Calculated properties

formula & symmetry & theory & result \\
\hline
Yb2TcH6 & Fm-3m, No. 225 & r2SCAN & 5d orbital population per Yb atom (occupied states) 1.7; band center ε_5d − E_F of occupied Yb states -3.94 eV; 4f orbital population per Yb atom (occupied states) 13.5; band center ε_4f − E_F of occupied Yb states -1.05 eV; 4d orbital population per Tc atom (occupied states) 6.5; band center ε_4d − E_F of occupied Tc states -1.92 eV \\
V2Ni2Pd & P4/mbm, No. 127 & r2SCAN & mean Bader atomic volume of vanadium 9.8 Å³; mean Bader atomic volume of nickel 12.9 Å³; mean Bader atomic volume of palladium 17.3 Å³ \\
HfTa3Ni2 & Fmm2, No. 42 & r2SCAN & B_0 206 GPa \\
Ti2Cd & I4/mmm, No. 139 & r2SCAN & E_form -0.1 eV per atom \\